Simulation summary

zinc-blende SiGe, Co_Si, an ordered alloy, charge -1, spin 1, about Cs symmetry / HSE06 hybrid DFT / integrated spin density summed over all Co sites: 2.26 electrons / integrated spin density summed over all Ge sites: -0.24 electrons / integrated spin density summed over all Si sites: -0.02 electrons
c-silicon, nearest-neighbor Sn_Si–Co_i pair, charge +1, spin 1, about C2v symmetry / DD-PBE0 on HSE06 geometries / integrated spin density summed over all Co sites: 1.60 electrons / integrated spin density summed over all Si sites: 0.41 electrons / integrated spin density summed over all Sn sites: -0.01 electrons